DFT results

Crystal & Symmetry & System & Method & Remark & Energy of substitution [eV] \\
\hline
cubic Cs$_{3}$SO$_{4}$F & P$\bar{4}$3m & selenium atom occupying a fluorine lattice site, 1-in-4 replacement & PBEsol & - & 5.81 \\
cubic Cu$_{3}$AsSe$_{4}$ & P$\bar{4}$3m & antimony atom occupying a selenium lattice site, 1-in-16 replacement & r2SCAN & - & 0.94 \\
metacinnabar (HgS) & - & nickel atom occupying a mercury lattice site, 1-in-16 replacement & r2SCAN+rVV10 & doubtful: the run may have ended in a false, metastable or unconverged electronic or spin state & 0.15 \\
monoclinic ordered K$_{1.5}$Na$_{0.5}$CuP & Pm & cesium atom occupying a potassium lattice site (site 2 of 3), 1-in-12 replacement & r2SCAN & - & 0.50 \\
hexagonal Ni$_{2}$Sn & P6$_{3}$/mmc & iron atom occupying a nickel lattice site (11-fold site), 1-in-24 replacement & r2SCAN+rVV10 & doubtful: it includes the strain energy of another functional's geometry & 1.06 \\
orthorhombic Ir$_{2}$S$_{3}$ & Pbcn & cobalt atom occupying an iridium lattice site, 1-in-16 replacement & SevenNet-l3i5+D3(BJ) (machine-learned potential) & - & 0.03 \\
tetragonal NbIrNiZn & I$\bar{4}$m2 & cobalt atom occupying a nickel lattice site, 1-in-8 replacement & MACE-MPA-0 (machine-learned potential) & - & 0.17 \\
Zr3Zn3N & Fd-3m & V substituting for Zr, 1 in 12 & r2SCAN-L & doubtful: it includes the strain energy of another functional's geometry & 1.05 \\
cubic Fe$_{11}$Si$_{5}$ & Pm$\bar{3}$m & cadmium atom occupying an iron lattice site (next to 8 Fe), 1-in-22 replacement & PBEsol & - & 2.48 \\
hexagonal TiCu$_{3}$Al$_{2}$ & P6$_{3}$/mmc & silicon atom occupying an aluminum lattice site, 1-in-12 replacement & r2SCAN & - & 0.26 \\
monoclinic SrWO$_{4}$ & C2/c & platinum atom occupying a tungsten lattice site, 1-in-4 replacement & r2SCAN & - & 11.10 \\
ε-FeSi & P2$_{1}$3 & silver atom occupying an iron lattice site, 1-in-32 replacement & optPBE-vdW & doubtful & 2.83 \\